| crystal | symmetry | functional | mass density [g/cm³] | energy relative to competing phases [meV/atom] | cohesion energy [eV/atom] |
|---|---|---|---|---|---|
| RbZnAuS2 | Cmme | r2SCAN+rVV10 | 5.62 | 9 | 3.39 |